r2SCAN gives NaAg2Cd4 in I4/mmm a ρλ along the worst axis of 17.2 ×10⁻¹⁶ Ω m².